First-principles data

Calculations on trigonal MgAg₃La₁₂Ge₄S₂₈ (space group #143) with r2SCANh yield a volumetric mass density of 4.77 g/cm³ and an E_compound − E_competing phases of 39 meV/atom. With HSE, we obtain for hexagonal Al₃BC (space group #185) a calculated direct band gap of 1.97 eV. With r²SCAN, we obtain for a neutral oxygen vacancy in rhombohedral TiBaO₃ (space group #160) a net moment change per monovacancy (ΔM_vac) of 1.81 μB. Calculations on the (101̄0) surface plane of rhombohedral Ga₂Co₁₅Y₂ (space group #166) with r²SCAN yield an E_vac − EF of 4.05 eV.